Calculated properties

1. the reaction O3* → O2* + O* on Rh(111) precovered with 9.9 O per nm², 1.01 nm² cell: RPBE//rev-vdW-DF2 (remark: the saddle has no imaginary mode on a rigid slab; the layer rearranges into a higher form than its reference, and a lower one may exist; the search may have missed a lower arrangement of the layer) transition-state energy referenced to the vapor-phase reactant -0.14 eV
2. reaction Ru(C2H5)Cp(CO)2* → RuCp(CO)2* + C2H5* on Ru(0001) precovered with 10.1 O per nm², surface cell area 1.59 nm²: rev-vdW-DF2 (remark: this method missed its lab check on clean surfaces' barriers; any barrier to entering the layer is left out) transition-state energy referenced to the vapor-phase reactant -0.31 eV
3. reaction MoCp(CO)2(NO)* → MoCp(CO)(NO)* + CO* on Mo(110) precovered with 11.4 H per nm², surface cell area 1.75 nm²: RPBE//rev-vdW-DF2 (remark: the barrier may be too high, as the path starts above the reactants' lowest state) transition-state energy referenced to the vapor-phase reactant -1.35 eV, transition-state destabilization relative to the clean surface, both energies referenced to the gas (positive = less stable) 1.57 eV
4. reaction Ir(EtCp)(cod)* → Ir(cod)* + (EtCp)* on Ir(111) precovered with 0.6 (EtCp) per nm², 1.61 nm² cell, cod: 1,5-cyclooctadiene: r2SCAN+rVV10//rev-vdW-DF2 (remark: the same calculation in rev-vdW-DF2 missed its lab check on clean surfaces' barriers; a lower path, on which other bonds change too, may exist; any barrier to entering the layer is left out; the saddle is mainly another motion than the bond's breaking) transition-state energy referenced to the vapor-phase reactant -0.37 eV